DFT results

Formula  Symmetry  Functional  Result
LiLa4Cd3  I4/mmm  r2SCAN  small-sphere absorption in water over the 400–700 nm range 24 μm²/μm³; small-sphere absorption in water over the 700–1350 nm range 5.8 μm²/μm³
BaAu4In2Al  R-3m  r2SCAN  Ba 5d projected DOS at the Fermi level (states/eV per Ba atom) 0.51; Au 5d projected DOS at the Fermi level (states/eV per Au atom) 0.067; In 5s projected DOS at the Fermi level (states/eV per In atom) 0.097; In 5p projected DOS at the Fermi level (states/eV per In atom) 0.34; Al 3p projected DOS at the Fermi level (states/eV per Al atom) 0.29